Calculated properties

As measured, MgO (rock-salt, Fm-3m) has a band gap of 7.8 eV (approximate). magnesium oxide (MgO) (space group P3m1) was studied in HSE, where its calculated bandgap equals 5.26 eV.

Within HSE, SrCoSb (space group P63/mmc) (on the lattice of SrPdSb) is found to have a largest atomic spin magnetic moment of 2.051 μB.

Within PET-MAD-S 1.6 (machine-learned potential), alpha-tantalum hemicarbide is found to have a VRH shear modulus G of 123.7 GPa, a Hill Young's modulus E_H of 317.9 GPa, a stiffness matrix element C11 of 430.0 GPa, a stiffness matrix element C12 of 138.8 GPa, a stiffness matrix element C13 of 156.3 GPa and a stiffness matrix element C33 of 461.5 GPa.

PbZn4S3Se2 (space group R3m) was studied in HSE, where its electron effective mass m* equals 0.96 mₑ.

rock-salt zirconium monosulfide (space group Fm-3m) was studied in MS0 (remark: doubtful), where its average DOS within approximately ±0.2 eV of the Fermi level equals 0.662 states/eV per atom.

Within r²SCAN, Sc2PtCu2 (space group I4/mmm) (uniaxially strained by -0.8% along [110]) is found to have an a-axis length of 3.310 Å, a unit-cell parameter c of 14.56 Å, a ρ of 8.581 g/cm^3, a ⟨d_NN⟩ of 2.672 Å, a shortest Pt–neighbor distance in the first coordination shell of 2.810 Å and a maximum distance from Pt to its first-shell neighbors of 3.310 Å.

Within PET-OMat-S (machine-learned potential), ZnPb4Se4Te (space group I4mm) is found to have an E_f of -0.45 eV/atom.

Hf2Ir2Co2InGa (space group P-4m2) (+2% biaxial (001) strain at constant perpendicular cell length) was studied in OFR2, where its calculated bandgap equals 0.00 eV.